Within r2SCAN+rVV10, antipolar orthorhombic (Pbca) Hf0.5Zr0.5O2 with Ge on 6.25% of the cation sites (clamped to the polar phase's (111) plane at -2% biaxial strain, in its own lowest orientation, one quasi-random Hf15Zr15Ge2O64 cell) is found to have an average Bader charge of Ge of 2.51 e, an average Bader charge of Hf of 2.73 e, an average Bader charge of Zr of 2.69 e and an average Bader charge of O of -1.35 e.
Within r2SCAN+rVV10, ZrO$_2$ with the monoclinic P21/c structure and 6.25% cationic substitution by Ge (epitaxially strained to the (111) plane of the polar phase at -2% biaxial strain, in its own lowest-energy orientation, single Zr$_{30}$Ge$_2$O$_{64}$ SQS) (remark: the monoclinic phase is strongly distorted) is found to have an average Bader charge of Ge of 2.53 e, an average Bader charge of Zr of 2.69 e and an average Bader charge of O of -1.34 e.